Computed values

r2SCAN+rVV10 gives initially bare NbN(100), after adsorbing 10.3 H per nm² (0.78 nm² cell) (remark: a rebuilt layer, which a real surface needn't reach; from a provisional projection) a mean ICOHP per H-Nb bond, added H with 1 Nb neighbors of -3.65 eV and a mean BO(H–Nb) by ICOBI, added H bonded to 1 Nb of 0.69.